## LaZn3As3 in Pnma, No. 62
HSE results
calculated least direct gap: 0.58 eV

## Sb3AsS6 in Pmc21, No. 26
HSE results
calculated least direct gap: 1.47 eV

## (100)-oriented Y4As3 surface in I-43d, No. 220
r2SCAN+D4 results
surface energy: 1.16 J/m2

## Mg2GeO4 in Fd-3m, (310) surface
r²SCAN results
surface energy: 1.86 J/m2

## (010)-oriented Ca2Ga2O5 surface in Ima2, No. 46
r2SCAN+rVV10 results
ionization energy: 6.29 eV

## scheelite-type barium molybdate(VI), interstitial Zn atom (Zn_i)
r2SCAN, against HSE06's band edges results
defect's acceptor level, above the valence-band top: 4.84 eV
defect's deepest level, from the nearer band edge: 2.14 eV

## Ag2In2Se3S in C2, No. 5, interstitial H atom (H_i)
the study of a defect (r2SCAN+rVV10, against HSE06's band edges) results
defect's formation energy in mid-gap, under the growth that favours it: 1.11 eV

## Na2Sc2B2TeO10 in P21/c, No. 14
r²SCAN results
density: 4.00 g/cm³
energy above competing phases: -7 meV/atom
cohesive energy: 5.72 eV/atom